Simulation summary

r2SCAN+U+rVV10 and HSE06 gives C2H14Mn2N2O10P2 (space group P1) (remark: signs depend on the cell's orientation) a piezoelectric coefficient d21 of 0.6 pC/N, a piezoelectric coefficient d22 of -2.1 pC/N, a piezoelectric coefficient d23 of 1.0 pC/N, a piezoelectric coefficient d24 of 2.9 pC/N, a piezoelectric coefficient d25 of 1.4 pC/N and a piezoelectric coefficient d26 of -7.0 pC/N.

r2SCAN+U+rVV10 and HSE06 gives CoMnSe2 (space group P-4m2) (remark: signs depend on the cell's orientation) a piezoelectric coefficient d15 of 10.9 pC/N and a piezoelectric coefficient d31 of 5.3 pC/N.

r2SCAN and HSE06 gives chalcomenite (CuSeO3·2H2O) (remark: signs depend on the cell's orientation) a piezoelectric coefficient d14 of 0.2 pC/N, a piezoelectric coefficient d25 of -1.0 pC/N and a piezoelectric coefficient d36 of -7.3 pC/N.

r2SCAN+rVV10 and r2SCAN gives Sr2B2S5 (space group P1) (remark: signs depend on the cell's orientation) a piezoelectric coefficient d21 of -7.8 pC/N, a piezoelectric coefficient d22 of 2.8 pC/N, a piezoelectric coefficient d23 of 1.8 pC/N, a piezoelectric coefficient d24 of -6.1 pC/N, a piezoelectric coefficient d25 of -3.9 pC/N and a piezoelectric coefficient d26 of -3.4 pC/N.

DFT (r2SCAN) gives Ta4Ir5Sb5 (space group I-4) (remark: signs depend on the cell's orientation) a piezoelectric coefficient d14 of 3.6 pC/N, a piezoelectric coefficient d15 of -2.3 pC/N, a piezoelectric coefficient d31 of -1.3 pC/N and a piezoelectric coefficient d36 of 4.0 pC/N.

r2SCAN+rVV10 and r2SCAN gives Ba2GeTe4 (space group Ama2) (remark: signs depend on the cell's orientation) a piezoelectric coefficient d15 of -42.5 pC/N, a piezoelectric coefficient d24 of 16.9 pC/N, a piezoelectric coefficient d31 of -21.3 pC/N, a piezoelectric coefficient d32 of 2.3 pC/N and a piezoelectric coefficient d33 of 14.7 pC/N.

r2SCAN+rVV10 and r2SCAN predicts that HfP2S6 (space group R3) (remark: signs depend on the cell's orientation) has a piezoelectric coefficient d11 of 0.0 pC/N, a piezoelectric coefficient d14 of 0.3 pC/N, a piezoelectric coefficient d15 of 1.9 pC/N, a piezoelectric coefficient d22 of 1.1 pC/N, a piezoelectric coefficient d31 of 0.0 pC/N and a piezoelectric coefficient d33 of 0.0 pC/N.

DFT (r2SCAN) predicts that Zn4OS3 (space group P-43m) (remark: signs depend on the cell's orientation) has a piezoelectric coefficient d14 of -5.3 pC/N.

DFT (r2SCAN) predicts that MgSc2SnO6 (space group R3) (remark: signs depend on the cell's orientation) has a piezoelectric coefficient d11 of -0.2 pC/N, a piezoelectric coefficient d14 of 1.2 pC/N, a piezoelectric coefficient d15 of 1.8 pC/N, a piezoelectric coefficient d22 of 0.8 pC/N, a piezoelectric coefficient d31 of -0.5 pC/N and a piezoelectric coefficient d33 of -1.0 pC/N.

DFT (r2SCAN) predicts that Ag2AlAsS4 (space group P1) (remark: signs depend on the cell's orientation) has a piezoelectric coefficient d31 of -10.8 pC/N, a piezoelectric coefficient d32 of 5.0 pC/N, a piezoelectric coefficient d33 of -4.8 pC/N, a piezoelectric coefficient d34 of 8.9 pC/N, a piezoelectric coefficient d35 of 14.8 pC/N and a piezoelectric coefficient d36 of -0.8 pC/N.

r2SCAN+rVV10 and r2SCAN predicts that BaCu2SnSeS3 (space group P1) (remark: signs depend on the cell's orientation) has a piezoelectric coefficient d21 of 3.4 pC/N, a piezoelectric coefficient d22 of -4.8 pC/N, a piezoelectric coefficient d23 of 2.1 pC/N, a piezoelectric coefficient d24 of -8.8 pC/N, a piezoelectric coefficient d25 of 0.2 pC/N and a piezoelectric coefficient d26 of 5.2 pC/N.

r2SCAN+rVV10 and r2SCAN predicts that GaPSe3S (space group P1) (remark: signs depend on the cell's orientation) has a piezoelectric coefficient d21 of 0.4 pC/N, a piezoelectric coefficient d22 of -0.6 pC/N, a piezoelectric coefficient d23 of 0.2 pC/N, a piezoelectric coefficient d24 of 0.2 pC/N, a piezoelectric coefficient d25 of -2.4 pC/N and a piezoelectric coefficient d26 of 0.1 pC/N.